First-principles data

[MS2] ordered PbS0.2Te0.8 (space group No. 166): formation energy = -0.40 eV per atom
[r2SCAN] CsHgSbCl6 (space group No. 149): formation energy = -1.20 eV per atom
[RPA@r2SCAN] NbPtSe2Te2 (space group P-3m1): formation energy = -0.45 eV per atom
[PBEsol] In4Al2Sb3As3 (space group No. 156): formation energy = -0.13 eV per atom
[PET-OMat-S (machine-learned potential)] Pt5NiAl6 (space group Cmmm): formation energy = -0.89 eV per atom
[r2SCAN] Co5PtCu (space group No. 107) (remark: doubtful: it includes the strain energy of another functional's geometry): formation energy = 0.03 eV per atom
[optB88-vdW] VTiCN (space group No. 160): formation energy = -1.23 eV per atom
[PBEsol] Cu3InO6 (space group No. 65) (remark: doubtful): formation energy = -0.77 eV per atom
[PBEsol] GdAg2Zn (space group No. 15): formation energy = -0.28 eV per atom
[HSE06] Fr2NiF6 (space group No. 225): formation energy = -2.30 eV per atom
[r2SCAN] SrPtTl6 (space group No. 123): formation energy = -0.15 eV per atom
[PBEsol] YRh2P2 (space group No. 129): formation energy = -1.18 eV per atom
[PBEsol] Cd2ZnS2Se (space group No. 44): formation energy = -0.65 eV per atom
[MACE-MPA-0 (machine-learned potential)] CaMg2Hf9N3 (space group No. 164): formation energy = -0.60 eV per atom
[PBEsol] SnAlF5 (space group No. 71): formation energy = -2.92 eV per atom
[r2SCAN] TiWAs (space group No. 189): formation energy = -0.46 eV per atom
[mBEEF] YSc2InN (space group No. 123): formation energy = -1.17 eV per atom
[AM05] Ti2Ag3 (space group No. 139) (remark: doubtful: it includes the strain energy of another functional's geometry): formation energy = 0.09 eV per atom
[r2SCAN] Cr3C (space group No. 62): formation energy = 0.09 eV per atom
[r2SCAN] KScNb2O6 (space group No. 121): formation energy = -2.81 eV per atom
[PBEsol] Sr3TiSnO7 (space group No. 107): formation energy = -2.79 eV per atom
[HSE06] Hf2WSi3C6 (space group No. 156) (remark: doubtful: it includes the strain energy of another functional's geometry): formation energy = 0.04 eV per atom
[optB88-vdW] Zr2S2SeTe (space group No. 11) (remark: doubtful: it includes the strain energy of another functional's geometry): formation energy = -1.46 eV per atom
[r2SCAN] RuPdSb (space group No. 216): formation energy = -0.07 eV per atom